Computed values

formula & case & theory & remark & ω(O-H), harmonic stretch [cm-1] & length of the O–H bond [Å] & net Bader charge of H [e] \\
\hline
interstitial H in amorphous InGaZnO4 of low density (4.75 g/cm³) & charge -1, as a hydroxyl whose O is bonded to Ga at 1.93 Å, In at 2.13 Å, with the next O 1.69 Å from H & r2SCAN meta-GGA & a learned potential made the glass; this method's wavenumbers just missed their lab check & 3051 & 1.000 & 0.62 \\
amorphous indium zinc oxide (In:Zn = 1:3 in atomic ratio) with interstitial hydrogen & +1 charge state, OH with O bonded to Zn×3 (2.03/2.04/2.09 Å), d(H···O) = 1.65 Å to the next O & r2SCAN meta-GGA & a learned potential made the glass; this method's wavenumbers just missed their lab check & 2952 & 1.003 & 0.60 \\
interstitial H in non-crystalline In$_2$O$_3$ & -1 charge state, OH with O bonded to In×3 (2.24/2.26/2.27 Å), d(H···O) = 1.78 Å to the next O & r2SCAN meta-GGA & a learned potential made the glass; this method's wavenumbers just missed their lab check & 3116 & 0.996 & 0.63 \\
H interstitial in 3:1:1 (In:Ga:Zn) amorphous In-Ga-Zn oxide & +1 charge state, OH with O bonded to In×3 (2.14/2.34/2.43 Å), d(H···O) = 2.37 Å to the next O & r2SCAN meta-GGA & a learned potential made the glass; this method's wavenumbers just missed their lab check & 3705 & 0.969 & 0.59 \\
amorphous indium gallium oxide (In:Ga = 3:1 in atomic ratio) with interstitial hydrogen & -1 charge state, OH with O bonded to In×3 (2.14/2.21/2.54 Å), d(H···O) = 1.62 Å to the next O & r2SCAN meta-GGA & a learned potential made the glass; this method's wavenumbers just missed their lab check & 2954 & 1.002 & 0.60 \\
interstitial H in amorphous In-Ga-Zn oxide (In:Ga:Zn = 1:3:6) & charge +1, as a hydroxyl whose O is bonded to Zn at 1.94 Å, Zn at 2.03 Å, Zn at 2.07 Å, with the next O 1.54 Å from H & r2SCAN meta-GGA & a learned potential made the glass; this method's wavenumbers just missed their lab check & 2658 & 1.020 & 0.62 \\
interstitial H in amorphous In-Ga-Zn oxide (In:Ga:Zn = 5:1:6) & charge +1, as a hydroxyl whose O is bonded to Zn at 2.05 Å, In at 2.10 Å, In at 2.54 Å, with the next O 2.18 Å from H & r2SCAN meta-GGA & a learned potential made the glass; this method's wavenumbers just missed their lab check & 3641 & 0.971 & 0.57 \\
H interstitial in 2:1:3 (In:Ga:Zn) amorphous In-Ga-Zn oxide & q = +1, hydroxyl site: O coordinated by Zn (2.10 Å), In (2.24 Å), In (2.30 Å), next O 1.91 Å away from H & r2SCAN meta-GGA & a learned potential made the glass; this method's wavenumbers just missed their lab check & 3367 & 0.984 & 0.58 \\
interstitial H in amorphous In-Ga-Zn oxide (In:Ga:Zn = 4:1:1) & charge +1, as a hydroxyl whose O is bonded to Ga at 1.92 Å, In at 2.08 Å, with the next O 1.96 Å from H & r2SCAN meta-GGA & a learned potential made the glass; this method's wavenumbers just missed their lab check & 3425 & 0.980 & 0.62 \\
amorphous gallium zinc oxide (Ga:Zn = 2:1 in atomic ratio) with interstitial hydrogen & q = +1, hydroxyl site: O coordinated by Ga (1.84 Å), Ga (1.93 Å), next O 1.6 Å away from H & r2SCAN meta-GGA & a learned potential made the glass; this method's wavenumbers just missed their lab check & 2830 & 1.008 & 0.63 \\
amorphous indium gallium oxide (In:Ga = 2:1 in atomic ratio) with interstitial hydrogen & H in a hydroxyl, charge state q = -1, hydroxyl O attached to Ga at 1.90 Å and to In at 2.20 Å, next O 1.59 Å from this H & r2SCAN meta-GGA & a learned potential made the glass; this method's wavenumbers just missed their lab check & 2937 & 1.003 & 0.62 \\
amorphous indium gallium oxide (In:Ga = 1:5 in atomic ratio) with interstitial hydrogen & H in a hydroxyl, charge state q = -1, hydroxyl O attached to Ga at 1.86 Å and to In at 2.11 Å, next O 1.62 Å from this H & r2SCAN meta-GGA & a learned potential made the glass; this method's wavenumbers just missed their lab check & 3269 & 0.986 & 0.62 \\
amorphous indium zinc oxide (In:Zn = 1:1 in atomic ratio) with interstitial hydrogen & q = -1, hydroxyl site: O coordinated by Zn (2.11 Å), In (2.19 Å), In (2.40 Å), next O 1.8 Å away from H & r2SCAN meta-GGA & a learned potential made the glass; this method's wavenumbers just missed their lab check & 3551 & 0.972 & 0.57 \\
amorphous indium gallium oxide (In:Ga = 1:2 in atomic ratio) with interstitial hydrogen & q = +1, hydroxyl site: O coordinated by In (2.16 Å), In (2.20 Å), Ga (2.26 Å), next O 1.8 Å away from H & r2SCAN meta-GGA & a learned potential made the glass; this method's wavenumbers just missed their lab check & 3256 & 0.989 & 0.60 \\
amorphous gallium zinc oxide (Ga:Zn = 5:1 in atomic ratio) with interstitial hydrogen & q = +1, hydroxyl site: O coordinated by Ga (1.86 Å), Ga (1.94 Å), next O 1.71 Å away from H & r2SCAN meta-GGA & a learned potential made the glass; this method's wavenumbers just missed their lab check & 3093 & 0.997 & 0.63 \\
H interstitial in 3:1:2 (In:Sn:Zn) amorphous In-Sn-Zn oxide & H in a hydroxyl, charge state q = -1, hydroxyl O attached to In at 2.08 Å and to Sn at 2.12 Å, next O 1.66 Å from this H & r2SCAN meta-GGA & a learned potential made the glass; this method's wavenumbers just missed their lab check & 3064 & 0.999 & 0.62 \\